1. WMo2Si6, (001) film, t_film ≈ 10 Å, surface ∥ parent {100}_tet, Ti replacing the outermost Mo: PBEsol density of states within about 0.2 eV of the Fermi energy 0.568 states/eV per atom, spin polarization around the Fermi energy 10.59 %
2. Zr2NiZnGe2 (Immm), (010) surface, 3.8 Å film: PBEsol density of states within about 0.2 eV of the Fermi energy 0.916 states/eV per atom
3. WC-type NbN (P-6m2): PBEsol density of states within about 0.2 eV of the Fermi energy 0.117 states/eV per atom
4. (001)-oriented PdAuSn6Bi2 surface (P2), film 5.9 angstroms in thickness: r2SCAN (remark: doubtful) density of states within about 0.2 eV of the Fermi energy 0.477 states/eV per atom
5. (100)-oriented KHg2 surface (Imma), film 10.2 angstroms in thickness: PBEsol density of states within about 0.2 eV of the Fermi energy 0.509 states/eV per atom
6. (100)-oriented KZn2Ga2 surface (P4/nmm), film 6.7 angstroms in thickness: LDA density of states within about 0.2 eV of the Fermi energy 0.430 states/eV per atom
7. RuP, (100) film, about 8 Å thick: PBEsol density of states within about 0.2 eV of the Fermi energy 0.802 states/eV per atom
8. CrB, (001) film, about 9 Å thick: optB86b-vdW density of states within about 0.2 eV of the Fermi energy 0.773 states/eV per atom, spin polarization around the Fermi energy 11.73 %, largest local spin magnetic moment μ_spin 1.286 Bohr magnetons
9. MgMnGe, (001) film, roughly 13 Å in thickness, outermost Mg sites occupied by Ga: PBEsol (remark: doubtful) density of states within about 0.2 eV of the Fermi energy 0.580 states/eV per atom, spin polarization around the Fermi energy -12.61 %
10. (001)-oriented Ta3Ge5Si surface (C2), film 6.8 angstroms in thickness: r2SCAN density of states within about 0.2 eV of the Fermi energy 0.585 states/eV per atom
11. HfTiSe4 (C2/m): LDA density of states within about 0.2 eV of the Fermi energy 0.227 states/eV per atom
12. collapsed tetragonal CaFe2As2 (I4/mmm): optB88-vdW density of states within about 0.2 eV of the Fermi energy 0.485 states/eV per atom